compound, symmetry, system, theory, result
LaScPt₂, "Amm2, orthorhombic", same cell size and shape as LaYPt₂, BEEF-vdW, density of states within about 0.2 eV of the Fermi level 0.809 states/eV per atom; mean Fermi velocity 3.633 10⁵ m/s
Y₂Pt₃RhAl₂, "P3m1, trigonal", -, r²SCAN, density of states within about 0.2 eV of the Fermi level 0.463 states/eV per atom
BaRuIrGe₂, "I4̄m2, tetragonal", -, HSE06, density of states within about 0.2 eV of the Fermi level 0.302 states/eV per atom; shear modulus (Hill average) 60.80 GPa; Young's modulus (Hill average) 143.6 GPa; elastic constant C11 207.4 GPa; elastic constant C12 59.34 GPa; elastic constant C13 36.60 GPa
HfNi₃Zn₄, "I4/mmm, tetragonal", same cell size and shape as HfTi₃Zn₄, GGA-PBEsol, density of states within about 0.2 eV of the Fermi level 1.142 states/eV per atom; largest spin moment on one atom 0.000 μB
Sb₄AlNAs₄, "I4̄, tetragonal", [110] axis strained uniaxially by -0.5%, GGA-PBEsol, "density of states within about 0.2 eV of the Fermi level 0.203 states/eV per atom; energy relative to the unstrained cell 0.068 meV/atom; uniaxial stress, positive in tension -0.164 GPa"
La₂CuSi, "Amm2, orthorhombic", -, r²SCAN, "density of states within about 0.2 eV of the Fermi level 0.928 states/eV per atom; mean Fermi velocity 2.496 10⁵ m/s; Drude plasma energy (mean over directions) 2.944 eV; resistivity times mean free path, ρλ (mean over directions) 16.81 10⁻¹⁶ Ω m²"
1T-NbTe₂, -, [112̄0] axis strained uniaxially by +2.25%, optB86b-vdW, "density of states within about 0.2 eV of the Fermi level 0.694 states/eV per atom; mean Fermi velocity 4.212 10⁵ m/s; energy relative to the unstrained cell 3.602 meV/atom; uniaxial stress, positive in tension 1.992 GPa"
Mo6B3C, Amm2, -, LDA, density of states within about 0.2 eV of the Fermi level 0.491 states/eV per atom